When the reaction Ge2H6(g) → GeH3* + GeH3* (dissociative adsorption) at the two atoms of one dimer (bare Si and bare Si) on H-terminated Si(001)-(2×1) apart from the reaction site, with one Sb atom in the nearest equivalent top-layer site not bonded to the reaction site (H-free Sb, 2.36 nm² cell) is calculated with r2SCAN+rVV10, the final-state Ge–Si bond length (shorter of the two bonds formed) is 2.37 angstrom and the newly formed Ge-Si bond length in the product (longer of two) is 2.38 angstrom.